First-principles data

Q: What does HSE06//r2SCAN+rVV10 give for hydroxylated α-Al2O3(1-102), with 4.1 terminal OH and 4.1 bridging OH per nm², after replacing 5.8 OH per nm² by F (lateral cell area of 1.22 nm²) (remark: a rebuilt layer, which a real surface needn't reach; the starting surface has a lower form)?
A: The E$_{vac}$(modified) − E$_{vac}$(unmodified), each relative to the potential deep in the slab is 1.05 eV.

Q: What does HSE06//r2SCAN+rVV10 give for GaN(10-10), with one NH2 on each top Ga and one H on each top N, after replacing 6.1 NH2 per nm² by F (0.99 nm² cell)?
A: The E$_{vac}$(modified) − E$_{vac}$(unmodified), each relative to the potential deep in the slab is 2.69 eV.